| Compound | Space group | Case | Functional | Remark | Result |
|---|---|---|---|---|---|
| Zr4PN2 | Cmcm | - | HSE06 | - | average DOS within approximately ±0.4 eV of the Fermi level 0.373 states/eV per atom |
| monoclinic La3PtCu | C2/m, no. 12 | - | HSE06 | doubtful: it includes the strain energy of another functional's geometry | heat of formation -0.57 eV atom⁻¹ |
| monoclinic Rb2H2Te(0 1 0) | C2/c, no. 15 | 5.9 Å thick film | PBEsol | - | CBM depth below vacuum 1.12 eV |
| Au4Cu5Zn | C2/m | - | PET-OMAD-S (machine-learned potential) | without LO-TO splitting | highest phonon wavenumber at q = 0 (without LO–TO splitting) 201 1/cm |
| monoclinic Hf2CoNi6(0 0 1) | C2/m, no. 12 | 5.9 Å thick film | PBEsol | - | surface formation energy 2.51 J/m^2 |
| orthorhombic magnesium molybdate | Cmcm, no. 63 | neutral Mg vacancy, cell size N_atoms = 36 | r²SCAN+rVV10 | - | net magnetic moment of the simulation cell (spin only) 2 Bohr magnetons; largest on-site spin moment 0.522 Bohr magnetons |
| tetragonal NpPd2Ge2(1 0 0) | I4/mmm, no. 139 | 8.2 Å thick film | HISS | doubtful | average DOS within approximately ±0.2 eV of the Fermi level 0.487 states/eV per atom |
| tetragonal CaCuAs(1 1 0) | I4_1md, no. 109 | 4.3 Å thick film | PBEsol | - | ionization energy 3.92 eV |
| orthorhombic Sr2AgGeSi2 | Fmmm, no. 69 | C on the Si site, 1 of 8 replaced | LDA | doubtful: it includes the strain energy of another functional's geometry | substitutional energy 2.58 eV |
| monoclinic Cu2CdSnS2Se2 | C2, no. 5 | Br on the Se site, 1 of 8 replaced | AM05 | - | theoretical largest gap near E_F 0.298 eV; theoretical gap between the highest occupied and lowest unoccupied levels 0.000 eV |
| monoclinic ordered In0.25Al0.75P | Cm, no. 8 | Ga on the Al site (site 3 of 3), 1 of 18 replaced | r2SCAN | - | a 14.63 angstrom; cell length b 3.936 angstrom; length of lattice vector c 6.819 angstrom; average distance from the dopant site to its 4 nearest neighbors 2.392 angstrom; ΔV_atom/V_atom -0.039 % |
| SrCO3 | Ama2 | (110) surface, 10.7 Å film | HSE06 | - | ionization energy 6.80 eV |
| orthorhombic BaNiO2 | Cmcm, no. 63 | In on the Ni site, 1 of 8 replaced | HSE06 | doubtful | theoretical largest gap near E_F 1.526 eV |
| YTaN2O | Pnma | (110) surface, 9.2 Å film | SevenNet-l3i5 (machine-learned potential) | - | surface formation energy 1.51 J/m^2 |
| Hf4NbC5 | R-3m | P substituting for C (site 3 of 3), 1 in 20 | HSE06 | doubtful: it includes the strain energy of another functional's geometry | substitutional energy 0.85 eV |
| monoclinic Ba2Cu4Zn5 | C2/m, no. 12 | Pt on the Cu site (next to 2 Cu and 4 Zn), with 12.5% platinum | r²SCAN+SOC | - | average DOS within approximately ±0.4 eV of the Fermi level 0.436 states/eV per atom |